amorphous SiO2/largely crystalline HfO2 with an oxide layer of 75% Be and 25% Ti by r²SCAN with HSE06's opening (remark: a learned potential made the glass) -> calculated band gap E_g of the slab 4.450 eV
a-SiO2/largely crystalline HfO2 with a layer of (B,La)O_x, B:La = 50:50 by r²SCAN with HSE06's opening (remark: a learned potential made the glass) -> calculated band gap E_g of the slab 5.016 eV
a-SiO2/largely crystalline HfO2 with a layer of (Li,Eu)O_x, Li:Eu = 75:25 by r²SCAN with HSE06's opening (remark: a learned potential made the glass; 4f levels left out) -> calculated band gap E_g of the slab 5.088 eV
a-SiO2/largely crystalline HfO2 with a layer of (Be,Sn)O_x, Be:Sn = 50:50 by r²SCAN with HSE06's opening (remark: a learned potential made the glass) -> calculated band gap E_g of the slab 3.864 eV
a-SiO2/largely crystalline HfO2 with a layer of (Ge,Ce)O_x, Ge:Ce = 75:25 by r²SCAN with HSE06's opening (remark: a learned potential made the glass) -> calculated band gap E_g of the slab 2.696 eV
amorphous SiO2/largely crystalline HfO2 carrying 10.9×10¹⁴ cations/cm² of Ho oxide as a layer by r²SCAN with HSE06's opening (remark: a learned potential made the glass; this method failed its lab check; 4f levels left out) -> calculated band gap E_g of the slab 4.927 eV
a-SiO2/largely crystalline HfO2 with a layer of (U,Zr)O_x, U:Zr = 50:50 by r²SCAN with HSE06's opening (remark: a learned potential made the glass) -> calculated band gap E_g of the slab 2.846 eV
a-SiO2/largely crystalline HfO2 with a layer of (Mo,Pm)O_x, Mo:Pm = 50:50 by r²SCAN with HSE06's opening (remark: a learned potential made the glass; 4f levels left out) -> calculated band gap E_g of the slab 3.430 eV
a-SiO2/largely crystalline HfO2 with a layer of (Dy,Sm)O_x, Dy:Sm = 50:50 by r²SCAN with HSE06's opening (remark: a learned potential made the glass; 4f levels left out) -> calculated band gap E_g of the slab 4.943 eV
a-SiO2/largely crystalline HfO2 with a layer of (Rb,Mg)O_x, Rb:Mg = 75:25 by r²SCAN with HSE06's opening (remark: a learned potential made the glass) -> calculated band gap E_g of the slab 4.128 eV
a-SiO2/largely crystalline HfO2 with a layer of (Ba,Po)O_x, Ba:Po = 75:25 by r²SCAN with HSE06's opening (remark: a learned potential made the glass) -> calculated band gap E_g of the slab 4.047 eV
amorphous-SiO2/mostly crystalline HfO2 interface with an oxide layer of Yb and Zr in a 50:50 ratio at a dose of 3.6×10¹⁴ cations per cm² by r²SCAN with HSE06's opening (remark: a learned potential made the glass; this method failed its lab check; 4f levels left out) -> calculated band gap E_g of the slab 5.144 eV
a-SiO2/largely crystalline HfO2 with a layer of (Ta,P)O_x, Ta:P = 75:25 by r²SCAN with HSE06's opening (remark: a learned potential made the glass) -> calculated band gap E_g of the slab 4.702 eV
a-SiO2/largely crystalline HfO2 with a layer of (Ta,Ba)O_x, Ta:Ba = 75:25 by r²SCAN with HSE06's opening (remark: a learned potential made the glass) -> calculated band gap E_g of the slab 4.657 eV
amorphous SiO2/largely crystalline HfO2 with an oxide layer of Bi, at 10.9×10¹⁴ cations/cm² by r²SCAN with HSE06's opening (remark: a learned potential made the glass; this method failed its lab check) -> calculated band gap E_g of the slab 3.928 eV
a-SiO2/largely crystalline HfO2 with a layer of (La,Sc)O_x, La:Sc = 50:50 by r²SCAN with HSE06's opening (remark: a learned potential made the glass) -> calculated band gap E_g of the slab 5.164 eV
a-SiO2/largely crystalline HfO2 with a layer of (Mg,Ge)O_x, Mg:Ge = 75:25 by r²SCAN with HSE06's opening (remark: a learned potential made the glass) -> calculated band gap E_g of the slab 4.777 eV
a-SiO2/largely crystalline HfO2 with a layer of (Ac,Ce)O_x, Ac:Ce = 75:25 by r²SCAN with HSE06's opening (remark: a learned potential made the glass) -> calculated band gap E_g of the slab 3.040 eV